We ran r²SCAN on a neutral Cm vacancy defect (VCm) in CmPd3 (No. 221) (32-site supercell) (remark: doubtful) and found that its density of states within about 0.4 eV of the Fermi energy is 0.680 states/eV per atom. We ran HSE on Ga substituting for Au in Ca4AuAg2In (R-3m) (1 in 4) and found that its density of states within about 0.4 eV of the Fermi energy is 0.470 states/eV per atom.